First-principles data

ordered Ge0.5Si0.5O2 [P-421m, No. 113], neutral v_{Si}, 24-atom simulation cell, with respect to the elemental phases by PBEsol => formation energy 14.3 eV
ordered Ta0.5Nb0.5Te4 [P422, No. 89], neutral Ta_{Nb}, 40-atom simulation cell, with respect to the elemental phases by PBE+rVV10L (remark: doubtful: it includes the strain energy of another functional's geometry) => formation energy 0.4 eV
AuGaGeSe4 [I-4], neutral Se vacancy, 35-atom cell, from the pure elements by PET-OMat-S (machine-learned potential) => formation energy 1.3 eV
Ba2TiNbO6 [P4/mmm, No. 123], neutral Ba_{i}, 30-atom simulation cell, with respect to the elemental phases by PBEsol (remark: doubtful) => formation energy 11.7 eV